DFT results

1. product complex (PC) for the ligand exchange WH2Cl4(g) + SiH4(g) → WH3Cl3(g) + SiH3Cl(g), spin singlet: ωB97X-D3(BJ) (ωB97X-V for some structures) ΔS(298 K, 1 bar) relative to separated reactants -107.2 J/(mol K)
2. the product complex of the gas-phase ligand exchange Ir(acac)(cod) + AlCl3 → Ir(cod)Cl + Al(acac)Cl2, singlet; acac: acetylacetonate, cod: 1,5-cyclooctadiene: ωB97X-D3(BJ) ΔS(298 K, 1 bar) relative to separated reactants -184.6 J/(mol K), length of the additional Ir-Al bond between the two reactants 2.66 angstrom, Ir-Al MBO (additional reactant–reactant bond) 0.29, length of the additional Ir-Cl bond between the two reactants 2.37 angstrom, Ir-Cl MBO (additional reactant–reactant bond) 0.54, Hirshfeld charge of the first reactant fragment 0.18 e
3. entrance-channel complex of the gas-phase Mo(CH2CHCHCH2)2 + SiH2Cl2 → MoH(CH2CHCHCH2)2(SiHCl2) oxidative addition, spin triplet: ωB97X-D3(BJ) ΔS(298 K, 1 bar) relative to separated reactants -160.3 J/(mol K), length of the additional Mo-Cl bond between the two reactants 2.63 angstrom, Mo-Cl MBO (additional reactant–reactant bond) 0.31, Hirshfeld charge of the first reactant fragment -0.14 e, total spin population on the atoms of the first reactant 1.94
4. reactant complex of the gas-phase protolysis TaH3Cp2 + HBr → TaH2Cp2Br + H2, spin singlet: ωB97X-D3(BJ) ΔS(298 K, 1 bar) relative to separated reactants -134.9 J/(mol K), Hirshfeld charge of the first reactant fragment 0.10 e
5. intermediate of the gas-phase reaction RuCp2 + Si(OCH3)(OSiH3)3 → Ru(CH3O)Cp + Si(OSiH3)3(cyclo[CHCHCHCHCH]), singlet, with both the old and the new bonds; second reactant: a molecular model of a methoxy group; surface modeled: silica: ωB97X-D3(BJ) ΔS(298 K, 1 bar) relative to separated reactants -241.5 J/(mol K), Hirshfeld charge of the first reactant fragment 0.42 e
6. precursor complex for gas-phase protolysis, V(N(CH3)2)4 + HCOOH → V(N(CH3)2)3(HCOO) + HN(CH3)2, doublet spin state: ωB97X-D3(BJ) ΔS(298 K, 1 bar) relative to separated reactants -157.2 J/(mol K), Hirshfeld charge of the first reactant fragment 0.13 e, total spin population on the atoms of the first reactant 1.00
7. product complex for the gas-phase abstraction reaction WCl6 + GeH3 → WCl5 + GeH3Cl, doublet spin state: ωB97X-D3(BJ) ΔS(298 K, 1 bar) relative to separated reactants -124.5 J/(mol K), Hirshfeld charge of the first reactant fragment -0.25 e, total spin population on the atoms of the first reactant 0.99
8. the product complex of the gas-phase ligand exchange MoO2(acac)2 + BCl3 → MoO2(acac)Cl + BCl2OC(CH3)(CHC(CH3)(O)), singlet; acac: acetylacetonate: ωB97X-D3(BJ) ΔS(298 K, 1 bar) relative to separated reactants -187.2 J/(mol K), Hirshfeld charge of the first reactant fragment 0.45 e
9. product complex for the gas-phase abstraction reaction Al(C2H5)3 + NH2 → Al(C2H4)(C2H5)2 + NH3, doublet spin state: ωB97X-D3(BJ) ΔS(298 K, 1 bar) relative to separated reactants -142.4 J/(mol K), length of the additional Al-N bond between the two reactants 2.06 angstrom, Al-N MBO (additional reactant–reactant bond) 0.53, Hirshfeld charge of the first reactant fragment -0.14 e, total spin population on the atoms of the first reactant 0.98
10. an intermediate of the gas-phase oxidative addition RhCl(CO) + SiHCl3 → RhH(SiCl3)Cl(CO), triplet, with both the old and the new bonds: ωB97X-D3(BJ) ΔS(298 K, 1 bar) relative to separated reactants -139.2 J/(mol K), length of the additional Rh-Cl bond between the two reactants 2.69 angstrom, Rh-Cl MBO (additional reactant–reactant bond) 0.30, Hirshfeld charge of the first reactant fragment -0.08 e, total spin population on the atoms of the first reactant 1.79
11. the reactant complex of the gas-phase protolysis TaH3Cp2 + HI → TaH2Cp2I + H2, singlet: ωB97X-D3(BJ) ΔS(298 K, 1 bar) relative to separated reactants -136.7 J/(mol K), Hirshfeld charge of the first reactant fragment 0.10 e
12. reactant complex of the gas-phase ligand exchange Rh(Me-amd)(CO)2 + Zn(C2H5)2 → Rh(C2H5)(CO)2 + Zn(Me-amd)(C2H5), singlet; Me-amd: N,N'-dimethylacetamidinate: ωB97X-D3(BJ) ΔS(298 K, 1 bar) relative to separated reactants -188.0 J/(mol K), Hirshfeld charge of the first reactant fragment 0.21 e
13. reactant complex of the gas-phase ligand exchange Ru(dmpd)2 + AlCl3 → Ru(dmpd)Cl + Al(dmpd)Cl2, singlet; dmpd: 2,4-dimethylpentadienyl: ωB97X-D3(BJ) ΔS(298 K, 1 bar) relative to separated reactants -182.1 J/(mol K), length of the additional Ru-Al bond between the two reactants 2.66 angstrom, Ru-Al MBO (additional reactant–reactant bond) 0.33, length of the additional C-Al bond between the two reactants 2.70 angstrom, C-Al MBO (additional reactant–reactant bond) 0.16, Hirshfeld charge of the first reactant fragment 0.51 e
14. product complex (PC) for the ligand exchange WH3F3(g) + SiH4(g) → WH4F2(g) + SiH3F(g), spin singlet: ωB97X-D3(BJ) ΔS(298 K, 1 bar) relative to separated reactants -133.3 J/(mol K), Hirshfeld charge of the first reactant fragment -0.11 e
15. an intermediate of the gas-phase ligand exchange MoCl4 + Al(C2H5)3 → Mo(C2H5)Cl3 + Al(C2H5)2Cl, triplet, with both the old and the new bonds: ωB97X-D3(BJ) (ωB97X-V for some structures) ΔS(298 K, 1 bar) relative to separated reactants -196.9 J/(mol K)
16. reactant-side complex (gas-phase silylation, RhCl3 + SiHCl3 → Rh(SiCl3)Cl2 + HCl), spin singlet: ωB97X-D3(BJ) (remark: a ground state's spin is unsure) ΔS(298 K, 1 bar) relative to separated reactants -170.2 J/(mol K)
17. the product complex of the gas-phase protolysis Pt(CH3)3Cp + HCOOH → Pt(HCOO)(CH3)3 + CpH, singlet: ωB97X-D3(BJ) ΔS(298 K, 1 bar) relative to separated reactants -185.3 J/(mol K), Hirshfeld charge of the first reactant fragment 0.32 e